formula & case & method & remark & result \\
\hline
clean TiN(100) & reaction [C4H9S]* + GaCl3 → Cl* + [C4H9S]GaCl2 at a full inhibitor layer of butanethiol (bound by BuSH → C4H9S* + ½ H2; 5.6 per nm²), 1.78 nm² surface unit cell, gas-phase pressure of 10 Pa & transition-state theory on r2SCAN+rVV10 & not checked against measurements; from a constrained structure, not a true saddle; in the adsorbed product the ligand only bridges to the surface; other bonds change too; the reference layer relaxed to a lower form; the top may be a constrained point on the way into the layer; with estimated vibrations & log10 of the net turnover frequency in s⁻¹ at 150 °C, neglecting competing reactions -13.7; log10 of the net turnover frequency in s⁻¹ at 250 °C, neglecting competing reactions -11.1; log10 of the net turnover frequency in s⁻¹ at 350 °C, neglecting competing reactions -9.4 \\
amorphous HfO$_{2}$ with 6.7 OH/nm² & reaction Hf(NO3)4 → Hf(NO3)3* + NO3* at a full inhibitor layer of aniline (bound by aniline + OH* → C6H6N* + H2O; 4.2 per nm²), 1.19 nm² surface unit cell, gas-phase pressure of 10 Pa & transition-state theory on rev-vdW-DF2//r2SCAN+rVV10 & not checked against measurements; a higher saddle may lie on the way; from a constrained structure, not a true saddle; one patch of a glass that a learned potential made; with estimated vibrations & log10[k(250 °C)/s⁻¹] for the adsorbed precursor state reacting -16.5 \\
bare W(110) & reaction Ru(tmm)(CO)3 → C7H5O3Ru* + H* (by C-H scission; Ru(tmm)(CO)3 = tricarbonyl(trimethylenemethane)ruthenium) at a full inhibitor layer of aniline (bound by aniline → C6H6N* + ½ H2; 2.7 per nm²), 1.48 nm² cell, gas at 10 Pa & transition-state theory on optB88-vdW//r2SCAN+rVV10 & not checked against measurements; an unconfirmed saddle; assumes that the H is carried off; with estimated vibrations & log10 of the net turnover frequency in s⁻¹ at 150 °C, neglecting competing reactions -13.6; log10 of the net turnover frequency in s⁻¹ at 250 °C, neglecting competing reactions -11.7; log10 of the net turnover frequency in s⁻¹ at 350 °C, neglecting competing reactions -10.3 \\
dried amorphous SiO2, with strained, exposed Si and 1.4 free OH per nm² & reaction [C4H9S]* + Ru(EtCp)2 → EtCp* + [C4H9S]Ru(EtCp) (Ru(EtCp)2 = bis(ethylcyclopentadienyl)ruthenium) at a full inhibitor layer of butanethiol (bound by BuSH → C4H9S* + H*; 0.7 per nm²), 1.45 nm² cell & HSE06-D3(BJ)//r2SCAN+rVV10 & not checked against measurements; from a constrained structure, not a true saddle; one patch of a glass that a learned potential made; the slab has a lower form & apparent barrier (transition state vs. separated reactants) 2.25 eV; transition-state energy relative to the adsorbed state 3.24 eV \\
clean Ru(0001) & reaction 2 SiC4H11O3* → SiC4H12O3* + C4H9 + SiHO3* at a full inhibitor layer of butyltrihydroxysilane (bound by Si(nBu)(OH)3 → SiC4H11O3* + ½ H2; 5.1 per nm²), supercell area of 1.57 nm² & transition-state theory on rev-vdW-DF2//r2SCAN+rVV10 & r2SCAN+rVV10 missed its lab check on layers' densities and losses; with estimated vibrations & Arrhenius E$_{a}$,fwd at 250 °C 2.54 eV; log10 of the forward reaction rate constant in s⁻¹, T = 250 °C -10.7; log10 of the forward rate per site in s⁻¹ at 250 °C, ignoring the reverse reaction -10.7 \\
amorphous Al$_{2}$O$_{3}$ bearing 7.2 fluorine atoms per square nanometer & bis(ethylcyclopentadienyl)ruthenium adsorbed on a full inhibitor layer of (dimethylamino)trimethylsilane (bound by SiMe3(NMe2) → SiMe3(NMe2)*; 0.9 per nm²), 1.11 nm² surface unit cell, gas-phase pressure of 10 Pa & transition-state theory on r2SCAN+rVV10 & not checked against measurements; crowded by its periodic images; one patch of a glass that a learned potential made; the slab has a lower form; with estimated vibrations & base-10 logarithm of the equilibrium fractional coverage of the intact adsorbate at 250 °C, without reactions -5.2 \\
bare Cu(111) & reaction [C6H5O]* + HfCl4 → Cl* + [C6H5O]HfCl3 at a full inhibitor layer of phenol (bound by phenol → C6H5O* + ½ H2; 4.7 per nm²), 1.48 nm² cell, gas at 10 Pa & transition-state theory on r2SCAN+rVV10 & not checked against measurements; with estimated vibrations & E$_{a}$ for desorption of the gaseous product (Arrhenius, 250 °C) 0.77 eV; log10 of the prefactor of desorption of the gaseous product in s⁻¹ at 250 °C 18.4; base-10 logarithm of the product desorption rate constant in s⁻¹ at 250 °C 10.9 \\
clean Mo(110) & reaction C2H5O* → C2H5* + O* at a full inhibitor layer of ethanol (bound by EtOH → C2H5O* + ½ H2; 5.9 per nm²), supercell area of 1.54 nm² & optB88-vdW//r2SCAN+rVV10 & r2SCAN+rVV10 missed its lab check on layers' densities and losses; the products may lie far above their lowest places; the reference surface relaxed to a lower form & reaction energy ΔE, products in the adsorbed state -0.61 eV \\